Calculated properties

formula & space group & case & theory & remark & result \\
\hline
La3AuGa3Ge2 & P31m & - & r2SCAN meta-GGA & - & unit cell dimension a 7.403 Å; cell length c 4.417 Å \\
ordered In$_{0.5}$Al$_{0.5}$Sb & Pm & - & r2SCAN meta-GGA & - & unit cell dimension a 7.782 Å; b-axis length 4.504 Å; cell length c 11.00 Å \\
(101) Fe$_5$Co$_4$Pd surface & P4/m & 10.4 Å thick film & DFT (PBEsol) & doubtful & spin polarization around the Fermi energy -56.84 % \\
(001) NiCuAl surface & Cmcm & 3.8 Å thick film & HSE12s & doubtful: it includes the strain energy of another functional's geometry & E$_{surf}$ 1.88 J/m² \\
Cu$_4$Al$_3$ & R3m & - & optB88-vdW & doubtful & D(E) averaged from about 0.4 eV below to about 0.4 eV above E$_F$ 0.266 states/eV per atom \\
TaNb$_2$WSe$_8$ & Pmm2 & neutral vacancy on the niobium sublattice (V$_{\mathrm{Nb}}$) (site 1 of 2), 48-atom cell, μ$_i$ = μ$_i$(pure element) & PET-OMAD-S (machine-learned potential) & doubtful: it includes the strain energy of another functional's geometry & ΔE$_f$ 4.86 eV \\
(010) Y$_2$NiGe$_6$ surface & Amm2 & 4.0 Å thick film & DFT (PBEsol) & - & E$_{surf}$ 1.15 J/m² \\
(10$\bar{1}$0) Sc$_2$SbS surface & R$\bar{3}$m & 9.9 Å thick film & HSE06 hybrid DFT & - & WF 3.89 eV \\
Zr$_3$N$_2$ & Immm & - & HISS & - & theoretical energy gap 0.00 eV \\
Na$_2$Li$_2$IrO$_4$ & C2/m & neutral vacancy on the oxygen sublattice (V$_{\mathrm{O}}$) (3-fold site), calculated in a cell of 27 atoms & r2SCAN+rVV10 & - & M$_{tot}$ per cell 3 μB; maximum local spin moment 0.561 μB \\
(11$\bar{2}$0) BaMoF$_6$ surface & R$\bar{3}$m & 7.5 Å thick film & DFT (PBEsol) & - & E$_{surf}$ 0.13 J/m² \\
ScFe$_2$CP & Cmcm & zirconium atom occupying a scandium lattice site (Zr$_{\mathrm{Sc}}$), 1 out of 6 & r2SCAN meta-GGA & - & D(E) averaged from about 0.4 eV below to about 0.4 eV above E$_F$ 0.500 states/eV per atom \\